MnNa2Ni2O6 (No. 12) by r2SCAN+U => enthalpy of formation -1.5 eV atom⁻¹